Simulation summary

Sr4N2Te in Cmcm by r2SCAN + SOC → spin-orbit-induced spin splitting in the valence band 0.00 meV, linear-in-k valence-band spin-splitting parameter 0.00 eV Å, spin splitting of the conduction band 0.00 meV, spin-splitting coefficient αCB 0.00 eV Å
BaAg2RuBr8 in P-1 by r2SCAN+rVV10 → 4d orbital population per Ag atom (occupied states) 9.9, occupied Ag 4d band centre relative to the VBM -2.42 eV, 5p orbital population per Ba atom (occupied states) 6.0, occupied Ba 5p band centre relative to the VBM -12.20 eV, 4d orbital population per Ru atom (occupied states) 6.6, occupied Ru 4d band centre relative to the VBM -2.95 eV
CuAu5Zn8 in I-4 by r2SCAN → ΔHf -0.1 eV atom⁻¹
Sc2AlGe2 in Immm by r2SCAN → imaginary dielectric function ε2 (interband only) at 0.5 eV 18, imaginary dielectric function ε2 (interband only) at 0.75 eV 16, imaginary dielectric function ε2 (interband only) at 1 eV 21, imaginary dielectric function ε2 (interband only) at 1.25 eV 22, imaginary dielectric function ε2 (interband only) at 1.5 eV 21, imaginary dielectric function ε2 (interband only) at 2 eV 18